According to r2SCAN+rVV10, a Cu substitutional on Ge in cristobalite-like germanium diselenide (I-42d) has a distance from the Cu atom to its nearest neighbour, Se (charge +2) of 2.39 Å, a displacement of the Cu atom from the lattice site (charge +2) of 1.87 Å, a distance from the Cu atom to its nearest neighbour, Se (charge -2) of 2.37 Å, a displacement of the Cu atom from the lattice site (charge -2) of 0.02 Å, a distance from the Cu atom to its nearest neighbour, Se (charge -3) of 2.37 Å and a displacement of the Cu atom from the lattice site (charge -3) of 0.03 Å.